Crystal  Space group  Case  Method  Remark  Result
NiTaO4  I41md  (110) surface, 9.3 Å film  SOGGA  doubtful: it includes the strain energy of another functional's geometry  surface energy per unit area 0.99 J m-2
scandium aluminum nitride (ScAlN₂)  P3m1, no. 156  -  GGA-PBEsol  -  calculated smallest direct gap 3.088 eV